Calculated properties

| compound | functional | minimum bond length from adsorbed-species zirconium to surface silicon [Å] | shortest zirconium-zirconium bond from adsorbate to surface [Å] |
|---|---|---|---|
| atomic Zr adsorbed on Si-terminated ZrSi2(021) (axes c < a < b) | rev-vdW-DF2 | 2.60 | 3.00 |